Relaxed structures from a DFT study of these cases:
- a C vacancy with added H near the interface of SiO2 on the polar faces of 4H-SiC
- a C vacancy near the interface of SiO2 on the polar faces of 4H-SiC

They can include metastable forms and reference structures, such as a clean host or a free molecule. Learned potentials proposed many of the starting structures, and made any amorphous part.

A periodic cell (C90H9O63Si120, charge -2, net moment 1 μB), relaxed in r2SCAN:
282
Lattice="11.0972 0 0 -0.4268 11.089 0 -0.8096 0.6209 25.9901" pbc="T T T"
C 4.057 4.633 0.495
C 4.928 1.632 0.634
C 3.166 7.623 0.614
C 10.847 0.107 0.749
C 7.957 1.038 0.722
C 1.881 2.38 0.744
C 0.968 5.299 0.716
C 6.154 6.86 0.686
C 8.272 9.024 0.688
C 2.313 10.557 0.743
C 10.009 3.05 0.769
C 7.029 3.887 0.762
C 9.179 6.064 0.801
C 0.178 8.285 0.787
C 5.3 9.813 0.767
Si 3.62 2.895 1.231
Si 2.749 5.852 1.167
Si 6.593 2.173 1.341
Si 5.735 5.126 1.29
Si 7.85 7.318 1.346
Si 4.874 8.082 1.327
Si 1.89 8.816 1.335
Si 7.029 10.318 1.266
Si 1.456 0.659 1.372
Si 0.601 3.576 1.376
Si 8.732 4.316 1.383
Si -0.23 6.582 1.428
Si 9.98 9.496 1.371
Si 4.03 11.039 1.354
Si 9.629 1.362 1.486
C 3.615 2.897 3.147
C 2.746 5.843 3.109
C 1.465 0.666 3.243
C 6.592 2.148 3.218
C 0.612 3.606 3.244
C 8.731 4.354 3.247
C 5.725 5.108 3.181
C 7.872 7.315 3.222
C 4.875 8.067 3.201
C 1.9 8.803 3.215
C 9.996 9.518 3.245
C 7.032 10.308 3.176
C 4.031 11.032 3.224
C 9.6 1.384 3.313
C -0.226 6.569 3.275
Si 5.306 3.383 3.84
Si 2.333 4.126 3.815
Si 4.445 6.337 3.821
Si 1.492 7.071 3.848
Si 6.588 8.567 3.835
Si 6.168 0.425 3.856
Si 3.182 1.175 3.853
Si 0.207 1.893 3.916
Si 8.297 2.63 3.885
Si 10.44 4.841 3.889
Si 7.433 5.59 3.854
Si 9.578 7.802 3.887
Si 3.603 9.301 3.859
Si 0.616 10.025 3.877
Si 8.723 10.749 3.894
C 6.17 0.411 5.734
C 3.182 1.17 5.741
C 8.299 2.629 5.75
C 5.31 3.376 5.727
C 2.333 4.13 5.707
C 7.436 5.591 5.737
C 4.45 6.337 5.717
C 1.487 7.075 5.736
C 6.588 8.561 5.725
C 3.605 9.296 5.737
C 0.2 1.897 5.781
C 10.436 4.85 5.759
C 9.58 7.807 5.761
C 0.62 10.03 5.763
C 8.723 10.753 5.766
Si 1.485 0.671 6.407
Si 9.578 1.396 6.388
Si 6.583 2.13 6.382
Si 3.607 2.893 6.385
Si 0.637 3.63 6.38
Si 8.72 4.354 6.378
Si 5.723 5.1 6.369
Si 2.756 5.843 6.38
Si -0.221 6.578 6.376
Si 7.859 7.323 6.368
Si 4.88 8.063 6.373
Si 1.909 8.801 6.393
Si 10.009 9.533 6.402
Si 7.012 10.276 6.398
Si 4.037 11.023 6.391
C 6.591 2.117 8.23
C 3.593 2.902 8.243
C 8.721 4.352 8.245
C 5.72 5.099 8.244
C -0.22 6.586 8.245
C 7.858 7.327 8.236
C 4.037 11.005 8.249
C 1.486 0.676 8.284
C 9.582 1.389 8.251
C 0.635 3.634 8.251
C 2.75 5.849 8.267
C 4.888 8.057 8.257
C 1.907 8.806 8.274
C 10.012 9.537 8.277
C 7.017 10.276 8.276
Si 9.154 6.104 8.837
Si 7.87 0.919 8.923
Si 1.916 2.413 8.923
Si 10.032 3.107 8.855
Si 6.977 3.825 8.86
Si 4.015 4.602 8.921
Si 1.048 5.35 8.911
Si 6.157 6.818 8.898
Si 3.187 7.573 8.918
Si 0.203 8.308 8.907
Si 8.296 9.044 8.909
Si 5.305 9.788 8.927
Si 2.357 10.539 8.931
Si -0.652 11.271 8.915
Si 4.863 1.652 9
C 10.039 3.095 10.713
C 6.954 3.772 10.703
C 9.153 6.098 10.683
C 7.925 0.887 10.818
C 1.879 2.43 10.824
C 3.997 4.646 10.817
C 1.04 5.354 10.817
C 6.162 6.804 10.792
C 3.19 7.588 10.819
C 0.212 8.307 10.792
C 8.312 9.026 10.799
C 5.331 9.768 10.815
C 2.394 10.572 10.806
C -0.637 11.273 10.803
Si 8.69 4.318 11.116
Si 1.517 0.684 11.409
Si 5.755 5.045 11.391
Si -0.263 6.57 11.396
Si 7.877 7.285 11.39
Si 1.934 8.853 11.417
Si 10.026 9.546 11.396
Si 7.027 10.268 11.432
Si 9.596 1.418 11.451
Si 6.513 1.973 11.523
Si 3.562 2.931 11.546
Si 0.59 3.633 11.458
Si 2.752 5.867 11.453
Si 4.903 8.071 11.459
Si 4.197 11.192 11.499
H 5.04 2.587 11.622
C 8.729 4.333 12.843
C 1.487 0.687 13.276
C 5.805 5.069 13.286
C -0.285 6.544 13.3
C 7.898 7.268 13.292
C 1.883 8.812 13.296
C 10.02 9.562 13.272
C 7.025 10.273 13.332
C 9.593 1.452 13.434
C 0.555 3.637 13.417
C 2.77 5.871 13.368
C 4.917 8.053 13.411
C 6.657 2.164 13.496
C 3.545 2.953 13.546
C 4.026 10.973 13.474
Si 7.631 5.434 13.81
Si 9.594 7.819 13.849
Si 8.358 2.876 13.916
Si 10.191 4.805 13.856
Si 4.544 6.298 13.921
Si 1.42 7.093 13.893
Si 0.624 10.056 13.886
Si 8.729 10.781 13.928
Si 6.17 0.42 13.992
Si 3.177 1.154 13.976
Si 0.228 1.879 13.988
Si 5.345 3.398 13.984
Si 6.657 8.527 13.96
Si 3.561 9.235 14.038
Si 2.231 4.209 14.067
C 8.75 4.44 15.169
H 1.258 7.17 15.343
O 9.536 7.95 15.489
O 0.665 10.215 15.544
O 2.952 1.033 15.624
O 5.508 3.632 15.632
O 4.753 6.168 15.569
O 6.98 8.56 15.607
O 8.733 10.523 15.572
O 5.663 11.433 15.629
O 0.417 1.665 15.665
O 1.93 4.525 15.688
O 3.313 8.911 15.666
Si 8.478 9.011 16.124
Si 1.524 0.553 16.218
H 8.746 4.505 16.254
Si 5.157 4.922 16.528
H 10.383 1.733 17.065
Si 2.37 5.143 17.115
Si 3.069 8.244 17.12
Si 6.214 0.729 17.161
O 2.414 6.757 17.162
O 7.423 1.788 17.339
O 3.852 4.573 17.43
O 6.24 5.302 17.674
O 8.73 8.959 17.704
O 1.629 0.426 17.833
O 4.87 1.446 17.752
O 4.532 8.178 17.81
O 10.008 1.549 17.942
O 6.074 10.419 17.953
O 2.096 9.118 18.089
Si 8.596 2.159 18.376
O 1.482 4.58 18.356
O 8.707 3.779 18.531
O 8.934 6.487 18.716
Si 5.559 9.061 18.668
Si 8.373 7.995 18.939
Si 1.47 10.341 18.936
Si 4.548 2.208 19.143
O 6.764 8.064 19.085
O 2.984 2.59 19.303
Si 5.858 5.04 19.259
O 5.473 3.481 19.425
Si 8.68 5.08 19.491
Si 1.874 3.696 19.663
O 0.056 10.026 19.652
O 8.167 1.457 19.777
H 4.81 5.924 19.76
O 4.815 9.525 20.019
O 7.206 5.23 20.147
O 0.518 2.993 20.216
O 2.485 10.69 20.181
O 4.97 1.155 20.292
O 9.039 8.597 20.275
O 9.782 4.872 20.653
Si 4.039 10.765 20.678
Si 10.084 9.699 20.813
O 2.428 4.641 20.895
Si 8.662 1.171 21.277
Si -0.531 3.608 21.3
O 9.248 10.991 21.32
O 9.51 2.48 21.739
O 1.045 6.7 21.748
O -0.237 9.03 22.072
O 7.34 0.934 22.205
Si 1.642 5.25 22.18
O 4.499 10.681 22.234
O 0.394 4.229 22.504
Si 0.188 7.641 22.752
Si 5.613 11.53 23.066
O 9.957 6.799 23.193
O 2.52 5.521 23.512
O 5.222 1.584 23.83
O 1.137 7.918 24.038
O 8.832 4.458 24.085
O 4.089 3.702 24.209
O 9.768 2.033 24.31
O 5.072 5.99 24.297
O 3.93 8.18 24.257
O 6.668 8.249 24.264
O 2.379 10.112 24.32
O 8.702 10.379 24.319
O 6.156 10.654 24.297
O -0.005 11.237 24.319
O 2.621 1.577 24.35
Si 9.585 5.877 24.464
Si 3.671 5.178 24.609
Si 4.068 2.208 24.748
Si 5.316 7.512 24.815
Si 2.437 8.559 24.762
Si 7.311 9.672 24.831
Si 1.494 11.316 24.896
Si 9.63 11.625 24.881
Si 8.797 3.122 25.039
O 7.446 2.139 25.309
O -0.097 5.67 25.272
O 8.537 6.761 25.338
H 0.99 3.012 25.639
H 6.251 4.496 25.658
H -0.653 8.86 25.682
H 4.458 10.443 25.666

A periodic cell (C90H9O63Si120, charge -1), relaxed in r2SCAN:
282
Lattice="11.0972 0 0 -0.4268 11.089 0 -0.8096 0.6209 25.9901" pbc="T T T"
C 4.062 4.617 0.5
C 4.931 1.618 0.634
C 3.171 7.605 0.614
C 10.851 0.091 0.747
C 7.962 1.022 0.721
C 1.886 2.364 0.747
C 0.972 5.283 0.718
C 6.16 6.841 0.685
C 8.276 9.006 0.684
C 2.316 10.54 0.741
C 10.015 3.034 0.772
C 7.034 3.871 0.763
C 9.183 6.047 0.803
C 0.181 8.267 0.786
C 5.304 9.796 0.765
Si 3.625 2.88 1.23
Si 2.754 5.835 1.166
Si 6.597 2.156 1.336
Si 5.741 5.109 1.289
Si 7.855 7.3 1.343
Si 4.88 8.064 1.32
Si 1.892 8.797 1.329
Si 7.035 10.3 1.258
Si 4.034 11.022 1.348
Si 1.459 0.642 1.367
Si 0.606 3.561 1.377
Si 8.738 4.298 1.382
Si -0.226 6.565 1.429
Si 9.983 9.479 1.365
Si 9.634 1.345 1.483
C 2.75 5.823 3.116
C 1.468 0.649 3.243
C 6.596 2.13 3.219
C 3.62 2.88 3.151
C 5.73 5.088 3.185
C 7.877 7.297 3.223
C 4.882 8.046 3.197
C 1.901 8.783 3.211
C 10.001 9.5 3.244
C 7.038 10.289 3.172
C 4.035 11.013 3.221
C 9.604 1.368 3.314
C 0.617 3.591 3.252
C 8.735 4.336 3.252
C -0.223 6.551 3.28
Si 6.175 0.406 3.844
Si 3.185 1.159 3.845
Si 5.31 3.363 3.839
Si 2.339 4.106 3.819
Si 4.45 6.316 3.818
Si 1.495 7.052 3.847
Si 6.593 8.549 3.826
Si 3.605 9.276 3.842
Si 0.212 1.877 3.913
Si 8.3 2.612 3.883
Si 10.442 4.824 3.892
Si 7.437 5.572 3.853
Si 9.582 7.785 3.883
Si 0.621 10.008 3.871
Si 8.729 10.732 3.887
C 6.176 0.389 5.724
C 3.187 1.151 5.739
C 5.315 3.354 5.737
C 2.341 4.107 5.725
C 7.438 5.573 5.744
C 4.455 6.314 5.719
C 1.489 7.054 5.742
C 6.592 8.543 5.722
C 3.606 9.263 5.718
C 0.204 1.882 5.784
C 8.3 2.61 5.756
C 10.436 4.831 5.771
C 9.584 7.791 5.763
C 0.625 10.015 5.763
C 8.73 10.738 5.763
Si 4.04 10.986 6.348
Si 1.489 0.657 6.401
Si 9.584 1.379 6.385
Si 6.587 2.104 6.375
Si 3.615 2.867 6.395
Si 0.639 3.613 6.385
Si 8.717 4.335 6.383
Si 5.727 5.08 6.37
Si 2.761 5.823 6.382
Si -0.221 6.562 6.376
Si 7.863 7.307 6.363
Si 4.885 8.04 6.358
Si 1.912 8.782 6.383
Si 10.015 9.518 6.395
Si 7.021 10.258 6.384
C 6.591 2.081 8.238
C 7.862 7.313 8.236
C 4.894 8.031 8.248
C 4.038 10.943 8.189
C 1.492 0.67 8.287
C 9.589 1.377 8.254
C 3.613 2.864 8.281
C 0.638 3.622 8.264
C 8.708 4.331 8.264
C 5.72 5.078 8.258
C 2.755 5.83 8.28
C -0.222 6.574 8.251
C 1.91 8.79 8.273
C 10.019 9.529 8.276
C 7.029 10.26 8.268
Si 9.151 6.09 8.837
Si 7.884 0.898 8.919
Si 4.871 1.538 8.944
Si 1.92 2.406 8.936
Si 10.031 3.096 8.859
Si 6.956 3.792 8.867
Si 4.019 4.583 8.931
Si 1.047 5.344 8.915
Si 6.164 6.802 8.894
Si 3.192 7.563 8.912
Si 0.206 8.3 8.902
Si 8.306 9.03 8.902
Si 5.321 9.758 8.891
Si 2.363 10.528 8.906
Si -0.644 11.261 8.911
C 10.025 3.098 10.722
C 6.88 3.718 10.73
C 9.14 6.086 10.686
C 7.952 0.881 10.823
C 3.994 4.677 10.847
C 1.036 5.369 10.826
C 6.167 6.805 10.794
C 3.198 7.612 10.817
C 0.226 8.324 10.791
C 8.331 9.022 10.797
C 5.369 9.766 10.785
C 2.441 10.633 10.789
C -0.62 11.28 10.804
C 1.868 2.459 10.851
Si 8.666 4.303 11.124
Si 1.526 0.703 11.414
Si 5.746 5.062 11.416
Si -0.268 6.583 11.399
Si 7.882 7.288 11.393
Si 1.95 8.889 11.409
Si 10.039 9.554 11.399
Si 7.059 10.259 11.432
Si 4.309 11.221 11.378
Si 9.616 1.419 11.461
H 4.548 2.153 11.457
Si 0.56 3.658 11.471
Si 2.736 5.912 11.468
Si 4.913 8.08 11.456
Si 6.57 1.933 11.571
Si 3.439 3.089 11.65
C 8.711 4.352 12.849
C 1.485 0.716 13.279
C 5.797 5.102 13.303
C -0.291 6.57 13.302
C 7.895 7.289 13.294
C 1.886 8.854 13.284
C 10.021 9.583 13.274
C 7.027 10.294 13.331
C 9.59 1.473 13.445
C 0.541 3.668 13.429
C 2.759 5.911 13.383
C 4.916 8.091 13.404
C 4.036 11.053 13.395
C 6.64 2.196 13.501
C 3.518 3.014 13.592
Si 7.624 5.462 13.822
Si 8.356 2.904 13.933
Si 10.178 4.834 13.862
Si 4.536 6.34 13.934
Si 1.412 7.139 13.896
Si 9.59 7.843 13.855
Si 0.622 10.086 13.89
Si 8.73 10.799 13.938
Si 6.167 0.443 13.996
Si 3.168 1.185 13.984
Si 0.224 1.906 14
Si 5.337 3.443 14.018
Si 6.658 8.551 13.966
Si 3.563 9.288 14.01
Si 2.196 4.267 14.112
C 8.741 4.466 15.176
H 1.244 7.239 15.343
O 9.531 7.969 15.492
O 0.66 10.243 15.545
O 2.963 1.036 15.622
O 4.759 6.211 15.573
O 6.978 8.58 15.607
O 3.33 8.985 15.64
O 8.73 10.539 15.578
O 5.638 11.454 15.624
O 0.433 1.697 15.668
O 5.509 3.672 15.653
O 1.885 4.584 15.715
Si 8.474 9.028 16.137
Si 1.527 0.574 16.23
H 8.742 4.532 16.261
Si 5.153 4.97 16.547
H 10.388 1.774 17.083
Si 2.356 5.207 17.136
O 2.418 6.82 17.133
Si 3.084 8.304 17.099
Si 6.216 0.748 17.162
O 7.427 1.806 17.322
O 3.835 4.621 17.421
O 6.232 5.348 17.689
O 8.727 8.972 17.711
O 1.622 0.459 17.84
O 4.872 1.458 17.754
O 4.547 8.216 17.776
O 10.003 1.565 17.948
O 6.095 10.438 17.938
O 2.117 9.175 18.069
Si 8.589 2.174 18.38
O 1.482 4.649 18.383
O 8.696 3.796 18.53
O 8.925 6.497 18.714
Si 5.564 9.088 18.661
Si 8.369 8.005 18.949
Si 1.468 10.37 18.942
Si 4.543 2.232 19.141
O 6.759 8.084 19.089
O 2.98 2.627 19.272
Si 5.858 5.066 19.276
O 5.474 3.504 19.403
Si 8.678 5.094 19.497
O 0.056 10.027 19.646
Si 1.876 3.727 19.668
O 8.155 1.466 19.774
H 4.805 5.942 19.782
O 4.801 9.56 19.994
O 0.52 3.016 20.206
O 7.207 5.246 20.159
O 2.476 10.719 20.189
O 4.955 1.187 20.299
O 9.039 8.603 20.28
O 9.784 4.884 20.653
Si 4.033 10.791 20.679
Si 10.087 9.705 20.814
O 2.441 4.646 20.911
Si 8.663 1.178 21.273
Si -0.529 3.619 21.299
O 9.253 11.002 21.311
O 9.511 2.489 21.729
O 1.048 6.703 21.75
O -0.235 9.032 22.071
O 7.345 0.937 22.205
Si 1.645 5.255 22.19
O 4.504 10.689 22.228
O 0.395 4.233 22.505
Si 0.186 7.642 22.753
Si 5.621 11.527 23.067
O 9.959 6.795 23.196
O 2.519 5.526 23.524
O 5.233 1.577 23.841
O 1.133 7.916 24.042
O 8.84 4.446 24.086
O 4.075 3.688 24.205
O 2.623 1.56 24.35
O 9.775 2.018 24.306
O 5.079 5.969 24.301
O 3.935 8.16 24.256
O 6.673 8.231 24.262
O 2.392 10.098 24.322
O 8.707 10.363 24.317
O 6.161 10.638 24.289
O 0 11.217 24.317
Si 9.591 5.867 24.463
Si 3.672 5.166 24.61
Si 4.068 2.196 24.746
Si 5.322 7.493 24.811
Si 2.442 8.544 24.759
Si 7.315 9.655 24.824
Si 1.5 11.299 24.893
Si 9.635 11.609 24.876
Si 8.806 3.108 25.036
O 7.456 2.122 25.311
O -0.093 5.657 25.274
O 8.542 6.745 25.343
H 0.995 2.999 25.642
H 6.258 4.483 25.659
H -0.652 8.837 25.681
H 4.463 10.427 25.663

A periodic cell (C90H9O63Si120, net moment 1 μB), relaxed in r2SCAN:
282
Lattice="11.0972 0 0 -0.4268 11.089 0 -0.8096 0.6209 25.9901" pbc="T T T"
C 4.065 4.633 0.49
C 4.933 1.632 0.628
C 3.175 7.621 0.611
C 10.854 0.104 0.743
C 7.965 1.035 0.715
C 1.888 2.377 0.738
C 0.975 5.297 0.713
C 6.164 6.86 0.68
C 8.281 9.021 0.684
C 2.32 10.555 0.737
C 10.017 3.047 0.766
C 7.037 3.887 0.755
C 9.188 6.063 0.798
C 0.186 8.283 0.785
C 5.307 9.811 0.763
Si 3.627 2.896 1.213
Si 2.758 5.851 1.154
Si 7.038 10.315 1.249
Si 6.6 2.171 1.323
Si 5.743 5.128 1.274
Si 7.858 7.317 1.337
Si 4.883 8.08 1.314
Si 1.897 8.813 1.323
Si 4.036 11.038 1.339
Si 1.461 0.656 1.357
Si 0.608 3.574 1.364
Si 8.742 4.315 1.369
Si -0.221 6.581 1.421
Si 9.987 9.494 1.361
Si 9.638 1.358 1.473
C 3.622 2.896 3.139
C 2.755 5.842 3.109
C 1.47 0.663 3.238
C 6.602 2.149 3.21
C 0.621 3.604 3.243
C 8.742 4.357 3.241
C 5.735 5.111 3.175
C 7.88 7.316 3.221
C 4.885 8.066 3.197
C 1.906 8.8 3.212
C 10.004 9.516 3.245
C 7.04 10.306 3.171
C 4.038 11.03 3.217
C 9.61 1.381 3.307
C -0.217 6.569 3.276
Si 6.177 0.424 3.831
Si 3.186 1.174 3.828
Si 5.315 3.387 3.812
Si 2.341 4.126 3.798
Si 7.444 5.591 3.84
Si 4.454 6.337 3.809
Si 1.501 7.068 3.839
Si 6.596 8.568 3.823
Si 3.609 9.296 3.838
Si 0.215 1.891 3.903
Si 8.313 2.632 3.857
Si 10.451 4.841 3.877
Si 9.586 7.801 3.878
Si 0.623 10.022 3.865
Si 8.73 10.747 3.883
C 6.176 0.415 5.721
C 3.185 1.169 5.727
C 8.323 2.637 5.728
C 5.32 3.383 5.71
C 2.342 4.129 5.706
C 7.449 5.594 5.735
C 4.46 6.34 5.719
C 1.499 7.068 5.74
C 6.594 8.564 5.728
C 3.608 9.287 5.727
C 0.208 1.893 5.782
C 10.452 4.848 5.759
C 9.589 7.804 5.764
C 0.625 10.025 5.764
C 8.727 10.754 5.768
Si 6.617 2.147 6.308
Si 3.609 2.898 6.334
Si 4.034 11.006 6.332
Si 1.486 0.665 6.392
Si 9.585 1.395 6.376
Si 0.647 3.624 6.374
Si 8.739 4.361 6.361
Si 5.736 5.109 6.351
Si 2.77 5.839 6.377
Si -0.21 6.575 6.368
Si 7.868 7.326 6.36
Si 4.888 8.066 6.365
Si 1.911 8.792 6.381
Si 10.013 9.53 6.394
Si 7.016 10.28 6.385
C 6.63 2.15 8.164
C 3.611 2.89 8.223
C 8.744 4.36 8.242
C 5.733 5.111 8.241
C -0.205 6.579 8.247
C 7.863 7.336 8.239
C 4.023 10.996 8.212
C 1.482 0.667 8.287
C 9.579 1.395 8.256
C 0.66 3.62 8.259
C 2.773 5.829 8.284
C 4.887 8.072 8.269
C 1.911 8.792 8.277
C 10.01 9.537 8.282
C 7.008 10.291 8.285
Si 4.921 1.645 8.682
Si 7.005 3.862 8.826
Si 9.167 6.117 8.832
Si 7.864 0.936 8.906
Si 1.935 2.39 8.927
Si 10.051 3.108 8.854
Si 4.049 4.581 8.923
Si 1.063 5.34 8.914
Si 6.162 6.837 8.894
Si 3.192 7.558 8.921
Si 0.199 8.3 8.904
Si 8.289 9.055 8.907
Si 5.295 9.807 8.922
Si 2.333 10.521 8.909
Si -0.666 11.269 8.91
H 5.073 1.643 10.141
C 10.069 3.098 10.719
C 7.004 3.876 10.687
C 9.163 6.129 10.684
C 7.819 0.964 10.835
C 1.957 2.383 10.842
C 4.066 4.515 10.842
C 1.061 5.333 10.827
C 6.15 6.854 10.797
C 3.192 7.543 10.832
C 0.182 8.293 10.797
C 8.269 9.066 10.805
C 5.254 9.877 10.842
C 2.291 10.504 10.806
C -0.694 11.281 10.807
Si 8.752 4.364 11.121
Si 1.454 0.668 11.424
Si 5.77 5.096 11.407
Si -0.254 6.56 11.407
Si 7.873 7.311 11.399
Si 1.887 8.779 11.433
Si 9.997 9.546 11.406
Si 9.565 1.444 11.467
Si 0.637 3.61 11.47
Si 2.78 5.794 11.471
Si 4.877 8.097 11.481
Si 6.985 10.314 11.454
Si 6.613 2.261 11.568
Si 3.682 2.757 11.646
Si 3.902 11.061 11.602
C 8.744 4.336 12.849
C 1.481 0.673 13.29
C 5.82 5.078 13.297
C -0.282 6.536 13.31
C 7.899 7.277 13.297
C 1.875 8.79 13.312
C 10.01 9.56 13.277
C 7.011 10.288 13.345
C 9.585 1.454 13.443
C 0.575 3.621 13.425
C 2.788 5.845 13.377
C 4.913 8.058 13.424
C 6.647 2.187 13.487
C 4.004 10.96 13.499
C 3.585 2.917 13.581
Si 7.646 5.444 13.821
Si 8.379 2.889 13.938
Si 10.208 4.798 13.867
Si 4.555 6.298 13.944
Si 1.424 7.064 13.911
Si 9.595 7.817 13.864
Si 0.612 10.04 13.907
Si 8.725 10.78 13.946
Si 6.167 0.423 14.016
Si 3.157 1.139 14.039
Si 0.226 1.87 14.009
Si 5.358 3.421 14.037
Si 6.657 8.53 13.978
Si 2.246 4.193 14.088
Si 3.547 9.201 14.079
C 8.754 4.435 15.177
H 1.27 7.13 15.359
O 9.533 7.95 15.497
O 6.055 0.406 15.63
O 4.773 6.177 15.58
O 6.981 8.567 15.613
O 0.647 10.202 15.557
O 8.728 10.522 15.58
O 2.93 1.01 15.664
O 0.408 1.654 15.674
O 5.543 3.659 15.661
O 1.953 4.5 15.696
O 3.301 8.91 15.688
Si 8.479 9.01 16.15
Si 1.494 0.533 16.261
H 8.744 4.49 16.263
Si 5.172 4.946 16.57
H 10.386 1.774 17.105
Si 2.37 5.133 17.135
Si 6.214 0.743 17.185
O 2.406 6.749 17.153
Si 3.062 8.236 17.155
O 7.441 1.781 17.333
O 3.857 4.578 17.437
O 6.244 5.329 17.711
O 8.733 8.961 17.721
O 4.878 1.462 17.77
O 4.532 8.165 17.813
O 6.064 10.406 17.917
O 1.178 11.501 17.862
O 10.009 1.557 17.969
O 2.091 9.117 18.105
Si 8.593 2.166 18.398
O 1.474 4.565 18.356
O 8.694 3.788 18.531
O 8.932 6.49 18.721
Si 5.556 9.061 18.671
Si 8.371 7.995 18.963
Si 1.459 10.33 18.972
O 6.761 8.068 19.084
Si 4.549 2.218 19.169
O 2.983 2.594 19.301
Si 5.867 5.052 19.304
O 5.476 3.492 19.439
Si 8.688 5.085 19.505
Si 1.869 3.69 19.676
O 0.044 10.005 19.666
O 8.149 1.458 19.787
H 4.815 5.934 19.8
O 4.807 9.54 20.006
O 0.519 2.982 20.227
O 7.221 5.235 20.176
O 2.478 10.688 20.203
O 4.963 1.159 20.311
O 9.024 8.598 20.299
O 9.803 4.874 20.648
Si 4.035 10.767 20.695
Si 10.073 9.698 20.836
O 2.426 4.648 20.891
Si 8.658 1.176 21.288
Si -0.526 3.607 21.31
O 9.249 11.001 21.326
O 9.5 2.491 21.741
O 1.048 6.709 21.747
O -0.242 9.036 22.091
O 7.34 0.932 22.215
Si 1.643 5.258 22.179
O 4.506 10.668 22.243
O 0.4 4.233 22.51
Si 0.19 7.643 22.755
Si 5.617 11.523 23.073
O 9.962 6.797 23.191
O 2.528 5.53 23.508
O 5.226 1.579 23.834
O 1.139 7.916 24.045
O 8.833 4.46 24.086
O 4.091 3.701 24.203
O 2.62 1.578 24.348
O 9.778 2.032 24.306
O 5.086 5.985 24.296
O 3.939 8.175 24.253
O 6.681 8.244 24.258
O 2.392 10.111 24.317
O 8.709 10.375 24.314
O 6.159 10.651 24.308
O 0.002 11.229 24.314
Si 9.591 5.876 24.459
Si 3.679 5.18 24.596
Si 4.068 2.207 24.737
Si 5.326 7.51 24.803
Si 2.445 8.557 24.753
Si 7.32 9.666 24.822
Si 1.501 11.312 24.885
Si 9.636 11.621 24.869
Si 8.805 3.12 25.029
O 7.455 2.135 25.306
O -0.092 5.663 25.273
O 8.551 6.767 25.34
H 0.994 3.01 25.633
H 6.26 4.498 25.651
H -0.647 8.856 25.68
H 4.465 10.44 25.661
